First-principles data

acetic acid adsorbed on fluorinated MgO(111), with 13.1 bridging F per nm², coverage 1.09 per nm², intact by rev-vdW-DF2//r2SCAN+rVV10 (remark: not checked against measurements) → Ead (negative values indicate attraction to the surface) -0.23 eV
bare Mo(110) surface, band of the C-O stretch of O bonded to C and Mo (one mode per cell) at the reacting site after the step W(CO)6 → W(CO)5* + CO*, 1.1 nm² cell by r2SCAN+rVV10 (remark: the product may have lower forms) → mean bond length ⟨r⟩ of the stretching bonds 1.281 angstrom, Cartesian force constant of the bonded pair projected onto the bond axis 36.4 eV/Å²
cobalt disilicide (CoSi2) [No. 225], argon atoms randomly occupying cobalt lattice sites, 2.9 per 100 lattice sites, or 9% of the Co sites by DFT (PBEsol) (remark: many defects may have changed form on relaxing) → g(EF), electronic density of states per atom at the Fermi level 0.26 states/(eV atom)
Ge4SeS3 [P-1], interstitial Au, an ordered alloy by r2SCAN+rVV10 with HSE06 band edges (remark: a lower state may be missing) → maximum stable charge state, q_max 1 e, q_min (lowest stable charge state) -1 e
low-cristobalite SiO2(101) carrying 4.9 single (Q³) SiOH groups per 100 Å², reaction Ge-O-H* + TiCl4 → Ge-O-TiCl3* + HCl (next cycle's ligand exchange; following O-H* + GeCl4 → O-GeCl3* + HCl and then O-GeCl3* + H2O → O-GeCl2(OH)* + HCl and then O-GeCl2(OH)* + H2O → O-GeCl(OH)2* + HCl and then O-GeCl(OH)2* + H2O → O-Ge(OH)3* + HCl; the grafted Ge is bonded to one O of the surface), 1.63 nm² cell by transition-state theory on RPBE//r2SCAN+rVV10 (remark: r2SCAN+rVV10 missed its lab check on barriers) → log10 of the reaction rate per free site (s⁻¹) from the gas phase at 1 Torr and 100 °C -9.9, log10 of the reaction rate per free site (s⁻¹) from the gas phase at 1 Torr and 200 °C -7.5, log10 of the reaction rate per free site (s⁻¹) from the gas phase at 1 Torr and 300 °C -5.8, log10 of the reaction rate per free site (s⁻¹) from the gas phase at 1 Torr and 400 °C -4.7
P_In point defect close to the Al2O3/InP(001) interface, In-terminated on the InP side, 0.9 Å into the InP from interface 1, the upper cation-terminated (001) face of InP against Al2O3, at a site bonded to 2 O + 2 P by HSE06 hybrid DFT (remark: one site in one model; one charge is only metastable; a charge may be bound only by the small cell; this method missed its lab check) → E(+2/+1) − EV, with EV of InP 1.38 eV, energy from the +2/+1 defect transition level up to the InP CBM -0.06 eV, +2/+1 trap level above the valence band edge of amorphous Al2O3 3.11 eV, thermodynamic transition level (+2/+1), energy below the conduction band minimum of amorphous Al2O3 2.33 eV
single Cd atom on a suspended 1T-PtSe2 monolayer containing a single Pt vacancy, where it lands from below by r2SCAN+rVV10 → electrons lost by Cd according to Bader charge analysis 0.62 e, Hirshfeld magnetic moment of Cd 0.07 Bohr magnetons, net spin magnetization 2 Bohr magnetons, nearest-neighbour Cd–Pt distance 2.67 angstrom, nearest-neighbour Cd–Se distance 2.68 angstrom
ruthenium monosilicide (RuSi) [No. 221], diffusion of interstitial Li by PBEsol on r2SCAN geometries (remark: not checked against measurements) → barrier to long-range 3D migration 0.20 eV, solution energy at the highest saddle point, relative to bulk Li 5.44 eV, energy cost of the true interstitial over the most stable form, where it replaces a host atom on its site 0.20 eV, migration barrier for purely interstitial diffusion, without occupying a host lattice site 0.15 eV
amorphous In-Ga-Zn oxide (In:Ga:Zn = 2:3:1), O atom (bonded to 1 In, 2 Ga and 1 Zn; 2.68 Å from the defect) at an O vacancy holding two H (charge 0; as two H on metals; the missing O was bonded to 1 In and 2 Ga; nearest metals In at 1.9 Å, Ga at 2.0 Å, Ga at 2.5 Å, Ga at 3.2 Å and Ga at 3.6 Å) by LAK on r2SCAN geometries (remark: such values missed their lab check; a learned potential made the glass; includes a lasting rearrangement of the glass) → oxygen-17 quadrupolar coupling C_Q -2.21 MHz
a (110) superlattice of perovskite SrTiO3 and CaTiO3, 3 and 1 cation planes in turn, stress-free, space group Pnc2, pseudocubic axes a ≤ b, single domain at 0 K and fixed strain by r2SCAN+rVV10 with PBEsol's Born charges and ε∞ (remark: this method missed its lab check; a very soft mode makes the permittivity uncertain normal to the layers; the cell is polar, so this may be a frozen ferroelectric's response; omits the quantum motion that keeps real SrTiO3 non-polar) → smallest principal component of the static permittivity tensor 92.6, second-largest eigenvalue of the total (electronic + ionic) dielectric tensor 374, static relative permittivity εr (maximum principal value) 474
monoclinic zirconium dioxide, point defect As_O, on the O site with 4 Zr neighbours at a mean 2.21 Å, net spin 0 μB at charge +5 and 1 μB at charge +4, in a metastable form at charge +5 by DD-r2SCAN (remark: it has rearranged away from the named sites; one charge is never the lowest (negative U); an unsure charge correction; the carrier changes its orbital on the way; such barriers missed their lab check, and real ones can be far lower) → Eb (Marcus), electron capture, q = +5 0.31 eV
pristine Al(111), ordered monolayer of the alkyne C8H6 (R-C≡CH → RCC* + ½ H2, R = phenyl) by r2SCAN+rVV10 on rev-vdW-DF2 geometries (remark: this kind of calculation missed its lab check) → molecular areal density of lowest energy per molecule (candidates 3.63, 4.15 and 4.84) 4.15 molecules/nm²
rutile tin dioxide, point defect S_O, net spin 1 μB at charge +5 and 0 μB at charge +4 by HSE06 hybrid DFT (remark: one charge is never the lowest (negative U); the same atoms are lower as another defect; it has rearranged away from the named sites; an unsure charge correction; from an extrapolated curve; such barriers missed their lab check, and real ones can be far lower) → classical barrier for electron capture at charge state +5 (configuration-coordinate diagram) 0.10 eV
RuCl2(CO)3 on Ru(0001) with 7.9 preadsorbed NH per nm², 1.02 nm² cell by RPBE//rev-vdW-DF2 (remark: the same calculation in rev-vdW-DF2 missed its lab check on clean surfaces; the layer rearranges into a higher form than its reference, and a lower one may exist) → adsorption energy, with more negative values meaning stronger binding -0.45 eV
C-type yttria, N_O-Al_Y complex, charge 0, spin 1/2, on the Y site with 6 O at a mean 2.28 Å, about C1 symmetry, nucleus: O with 1 Al at 1.85 Å and 3 Y at 2.33 to 2.41 Å, 2.9 Å from the atom with the most spin by HSE06 hybrid DFT → net p-electron spin within the atom's projector augmented-wave sphere 0.015 electrons
amorphous indium gallium oxide with an atomic In:Ga ratio of 1:1, In atom (bonded to 4 O; to 5 O without the defect; 2.20 Å from the defect) at an O vacancy holding one H (charge +1; as H on metal; the missing O was bonded to 2 In and 1 Ga; nearest metals Ga at 1.7 Å, In at 2.2 Å, In at 2.3 Å, In at 3.6 Å and In at 3.7 Å) by LAK on r2SCAN geometries (remark: such values missed their lab check, which had only other elements; a learned potential made the glass) → C_Q(¹¹⁵In) 264 MHz
gaseous IrCp(NCMe), name: (acetonitrile)(cyclopentadienyl)iridium by binary-encounter-Bethe (BEB) theory on Hartree-Fock orbitals with an ωB97M-V threshold (remark: not checked against measurements) → total electron impact ionisation cross-section at 8 eV 0.0541 Å², total electron impact ionisation cross-section at 10 eV 0.521 Å², total electron impact ionisation cross-section at 12 eV 1.67 Å², total electron impact ionisation cross-section at 15 eV 3.85 Å², total electron impact ionisation cross-section at 20 eV 8.37 Å², total electron impact ionisation cross-section at 30 eV 15.2 Å²
Ir(111), with a quarter layer of O in fcc hollows (2×2), C atom (bonded to 2 H and 2 C; one of 2 alike) of intact adsorbed (1,3-cyclohexadiene)(methylcyclopentadienyl)iridium, coverage 0.98 per nm² by PBEsol ΔSCF on r2SCAN+rVV10 geometries (remark: not checked against measurements; partly dissociated, with a bond stretched by over 18%; a bond of the surface opens) → core-level C 1s binding-energy shift (relative to C bonded to 2 H and 2 C in gaseous Ir(MeCp)(chd), after adding the adsorbate-free surface's work function) 0.75 eV
dicobalt hexacarbonyl tert-butylacetylene adsorbed on hydroxylated bixbyite In2O3(111), with 3.4 bridging OH per nm², coverage 0.56 per nm², intact by r2SCAN+rVV10 (remark: a bond of the surface opens) → E_def(surface) 4.42 eV, adsorbate contribution to the deformation energy 2.83 eV, interaction energy between the deformed adsorbate and the deformed surface -8.52 eV, E_ads,nl (nonlocal dispersion part of the adsorption energy) -0.81 eV
formation of CH3CHOH* and H* from CH3CH2OH* on the Rh(111) slab with Cp preadsorbed at a surface density of 1.9 nm⁻², 1.57 nm² cell by harmonic transition-state theory on RPBE//rev-vdW-DF2 (remark: any barrier to entering the layer is left out) → log10 of the reactive sticking coefficient at 300 °C, neglecting site blocking by the layer -11.4
the aqueous equilibrium [Ce(H2O)8]³⁺ + P2O7⁴⁻ ⇌ [Ce(P2O7)(H2O)6]⁻ + 2 H2O, ligand, in any protonation state: pyrophosphate by ωB97M-V/SMD//B3LYP-D4 with no outer waters (remark: this method missed its lab check; the method's mean absolute error on like measurements is 9.3 log units) → log10 of the stability constant at 25 °C 30.0, standard Gibbs free energy of reaction at 25 °C -171.0 kJ mol⁻¹
InAl3P4 [No. 215], point defect Ca_In, an ordered alloy by DD-RSH-CAM (remark: not converged with the cell's size; a lower state may be missing; this method missed its lab check) → (+/0) level relative to the valence band maximum 0.16 eV, (+/0) level's depth below the conduction band minimum 2.39 eV, (0/−) level relative to the valence band maximum 0.52 eV, (0/−) level's depth below the conduction band minimum 2.03 eV
wurtzite Al0.75Y0.25N(0001) film sandwiched between Ta-terminated TaC(111) electrodes under short-circuit conditions, 8 cation planes thick, ordered alloy with zigzag chains of the rarer cation, rock-salt TaC strained to fit the film, abrupt single-domain model by TASK on r2SCAN+rVV10 geometries (remark: not checked against measurements; the electrode is strained by up to 6.2%) → out-of-plane electric field Ez inside the film (negative if antiparallel to P) 1.7 MV/cm
zincblende silicon carbide, point defect Cu_C, neutral, 3 unpaired electrons by HSE06 (partly with r2SCAN force constants) + T-matrix and Boltzmann transport (remark: the same calculation in r2SCAN missed its lab check; leaves out scattering by the defect's spin or reorientation; may not be converged in the phonon mesh; from a small supercell, whose images affect the defect strongly) → kL (300 K, defect conc. 1e17 cm⁻³) 537 W/m·K, lattice thermal conductivity κL (300 K, 1e18 defects/cm³) 510 W/m·K, lattice thermal conductivity κl (300 K, 1e19 defects/cm³) 408 W/m·K, phononic thermal conductivity at 300 K with 1 × 10²⁰ defects per cubic centimeter 214 W/m·K